RbAs4O6I (P6/mmm) by r2SCAN+rVV10 -> average volume per atom 18.6 Å³/atom
L1_2 Ir3Ta at Ta richness 0.35 by PBE surface energies in the Wulff construction -> contribution of the dominant facets to the total surface area 57.2 %
4H-metallic silver, (20-21)-oriented surface by r2SCAN -> E_surf 0.98 J/m2 [measured: Ag (Fm-3m): mean surface energy = 1.14 J/m² (crystal-vapour)]
beta-nickel monohydride by r2SCAN -> net magnetization 0.00 μ_B/atom
PbFCl-type FNdSe by r2SCAN -> E_f -3.23 eV atom⁻¹
FeO4Rb3 (Fmm2) by r2SCAN+U -> E_f -1.46 eV atom⁻¹
Sn in Si(001) at +3% strain under Sb at Δμ = −0.34 eV by VASP (PBE) -> surface free energy 0.613 J/m2, potential for clearing -0.994 eV, separation from the nearest phase boundary 0.55 eV, E_seg -0.331 eV
LiYS2 (R-3m), P on S's site by r2SCAN+rVV10, against HSE06's band edges -> donor level below the CBM 2.22 eV, acceptor energy level EA measured from the top of the valence band 1.12 eV, deepest defect level measured from the nearest band edge 1.12 eV
CF2Y2 (P-3m1) by r2SCAN -> E_f -2.71 eV atom⁻¹
BeBr4Ga2 (P2_1) by r2SCAN+rVV10 -> average volume per atom 27.6 Å³/atom
AlGe3NaO8 (P1) by r2SCAN -> net magnetization 0.00 μ_B/atom
CdTe: CdTe with 1 In and 1 P added, and 1 Cd and 2 Te removed, in charge state −2, structure 5e9b67 by our DFT code (PBEsol) -> energy change from the start 0.27 eV